Calculated properties

We ran MS2 on AlWCN (P3m1, No. 156) and found that its density of electronic states g(E) within roughly 0.2 eV on either side of the Fermi level is 0.239 states/eV per atom and its Fermi velocity averaged over the Fermi surface is 4.004 10⁵ m/s.

We ran DFT (r2SCAN) on Ti₂Pt₂AlSb (I4̄2d, No. 122) (remark: without LO-TO splitting) and found that its ω_max(Γ) is 341 cm-1.

We ran HSE03 on V₅Mo₂ (I4/mmm, No. 139) (2.5 GPa) and found that its volume is 14 Å³/atom.

When Ca₂LaTaO₆ (C2/m, No. 12) (shear strain of +2.25% between the [100] and [010] directions) is calculated with DD-r2SCANH+SOC, the theoretical direct gap Eg,dir is 6.155 eV.

When LaAg₂SnGe (I4mm, No. 107) is calculated with HISS, the density of electronic states g(E) within roughly 0.2 eV on either side of the Fermi level is 0.186 states/eV per atom.

When In2GaSbAs2 (I-4m2) is calculated with PET-MAD-S 1.6 (machine-learned potential), the lowest zone-centre optic mode frequency (negative when imaginary) is 44.81 cm-1, the mean κ_lat (T = 300 K) is 9.722 W/mK, the basal-plane (⊥ c) lattice thermal conductivity at T = 300 K is 10.96 W/mK, the lattice thermal conductivity parallel to c (300 K) is 7.245 W/mK and the orientation-averaged phonon thermal conductivity at 300 K for isotopically pure material is 9.772 W/mK.

We ran DFT-PBEsol on Cs₂KRuH₆ (Fm3̄m, No. 225) and found that its B0 is 23 GPa.

We ran hybrid DFT (HSE06) on Sn₃S₂BrCl (Cm, No. 8) and found that its theoretical direct gap Eg,dir is 1.152 eV.